Task: estimate the LDA result for a neutral Ga-on-As antisite (Ga(As)) (next to 1 Al and 3 In) in indium gallium aluminum arsenide In₂GaAlAs₄ (R3m) (supercell of 32 atoms).
Answer: total magnetic moment per cell 0.000 μB and highest spin moment of any atom 0.000 μB

Task: estimate the PBE result for Sb incorporated on the Cd sublattice (Sb(Cd)) in defect chalcopyrite CdGa₂S₄ (1 in every 5 substituted).
Answer: total magnetic moment per cell 1 μB and highest spin moment of any atom 0.510 μB

Task: estimate the PBEsol+D3 result for a neutral Zn-on-Li antisite (Zn(Li)) in lithium zinc chloride Li₆ZnCl₈ (Fm3̄m) (supercell of 30 atoms) (remark: doubtful).
Answer: total magnetic moment per cell 0.000 μB and highest spin moment of any atom 0.000 μB

Task: estimate the PBE result for C incorporated on the N sublattice (C(N)) (site 1 of 4) in alpha-N₄Si₃ (1 in every 16 substituted).
Answer: total magnetic moment per cell 1 μB and highest spin moment of any atom 0.361 μB

Task: estimate the LDA result for Pb incorporated on the Al sublattice (Pb(Al)) in ordered Ga₀.₅Al₀.₅As (Pmn2₁) (1 in every 8 substituted) (remark: doubtful).
Answer: total magnetic moment per cell 0.000 μB and highest spin moment of any atom 0.000 μB

Q: What does LDA give for Sn substituting for Sb in a sheet of MnBiSbTe4 (1 in 4)?
A: The total magnetic moment per cell is 19 μB and the highest spin moment of any atom is 3.940 μB.

Task: estimate the LDA (VWN) result for Ge incorporated on the Al sublattice (Ge(Al)) (site 2 of 3) in aluminum oxide Al₂O₃ (R3̄) (6.25% Ge substitution).
Answer: total magnetic moment per cell 0.990 μB and highest spin moment of any atom 0.324 μB

Q: What does PBEsol give for a neutral vacant N site (Va(N)) (next to 3 Ge) in ordered Si₁.₅Ge₁.₅N₄ (R3) (supercell of 28 atoms)?
A: The total magnetic moment per cell is 0.927 μB and the highest spin moment of any atom is 0.043 μB.

Task: estimate the r²SCAN result for a neutral vacant As site (Va(As)) (site 2 of 2) in As₂Ga₃P (P3m1) (biaxially strained by +0.5% in the (0001) plane ({111} in cubic notation), cell of 24 atoms) (remark: doubtful).
Answer: total magnetic moment per cell 0.333 μB and highest spin moment of any atom 0.046 μB

Q: What does LDA give for Bi incorporated on the Te sublattice (Bi(Te)) (site 2 of 4) in PbSeSn₄Te₄ (Fmm2) (1 in every 12 substituted) (remark: doubtful)?
A: The total magnetic moment per cell is 0.005 μB and the highest spin moment of any atom is 0.002 μB.

Task: estimate the HSE06 result for Ti incorporated on the vanadium sublattice (Ti(V)) in manganese vanadium oxide MnVO₄ (Cmmm) (25% Ti substitution).
Answer: total magnetic moment per cell 15 μB and highest spin moment of any atom 2.652 μB

Task: estimate the r²SCAN result for neutral C in an interstitial position (Cᵢ) in ClCrO₄Sr₂ (Pbcm) (supercell of 32 atoms).
Answer: total magnetic moment per cell 6 μB

Q: What does PBEsol give for a neutral vacant Ge site (Va(Ge)) (site 10 of 15) in ordered Ge₀.₉₃₇₅Si₀.₀₆₂₅ (P3m1) (supercell of 48 atoms) (remark: doubtful)?
A: The total magnetic moment per cell is 0.453 μB and the highest spin moment of any atom is 0.043 μB.

Task: estimate the PBEsol result for the neutral vacancy (Va(Si)) in diamond cubic Si (supercell of 54 atoms) (remark: doubtful).
Answer: total magnetic moment per cell 0.248 μB and highest spin moment of any atom 0.015 μB

Task: estimate the PBEsol result for In substituting for Ti in HfZr2TiO8 (I-4) (1 in 4) (remark: doubtful: the moment doesn't fit the electron count, so bands are partly filled on this k-mesh).
Answer: total magnetic moment per cell 0.793 μB and highest spin moment of any atom 0.045 μB

Q: What does PBEsol give for Al substituting for Si (site 3 of 8) in SiGe (P3m1) (1 in 24) (remark: doubtful)?
A: The total magnetic moment per cell is 0.259 μB and the highest spin moment of any atom is 0.012 μB.